{"compound": "trigonal Ni2Ga2Sn", "space_group": "P-3m1, trigonal", "method": "PET-OMat-S (machine-learned potential)", "mean atomic volume [A^3/atom]": 16}
{"compound": "Mg3Cd3Zn4Sn2", "space_group": "I4/mmm", "method": "HSE06 hybrid DFT", "mean atomic volume [A^3/atom]": 20}